a 4-atom Mg cluster on Ir(111), lowest flat-lying form by r2SCAN+rVV10 → shortest Mg-Mg distance within the cluster 3.05 Å, shortest distance to a surface Ir atom 2.55 Å, net Bader charge on the cluster 4.97 e, net Hirshfeld spin moment on the cluster 0.0 μB, adhesion energy against the free cluster frozen in this shape (positive if bound) 10.59 eV